We ran r2SCAN on ruthenium substitution for nickel at the NiSi(100)/Si(111) interface (at a coverage of 0.65 × 10¹⁴ atoms cm⁻²) (remark: the contact is strongly strained; an idealized interface; this method failed its lab check) and found that its impurity segregation energy (interface minus bulk NiSi) is -0.48 eV.
When Pnnm PtGe2(101) on Fd-3m TiW(100) [bcc (100)] is calculated with r2SCAN+rVV10, the interface separation energy is 3.91 J m-2, the minimum interfacial distance is 2.52 Å and the contact potential difference (CPD) is 0.72 eV.
We ran r2SCAN+rVV10 with HSE06 band edges on P63/mmc GaS(0001) on C2/c LuNbO4(22-1) and found that its ΔEv (GaS relative to LuNbO₄) is 2.49 eV and its ΔEc (GaS relative to LuNbO₄) is -0.43 eV.
When monoclinic In₆S₇ (001) covered by chalcopyrite AgAlTe₂ (110) is calculated with r2SCAN+rVV10, the interface separation energy is 0.36 J m-2, the minimum interfacial distance is 2.27 Å and the interfacial dipole energy is 0.04 eV.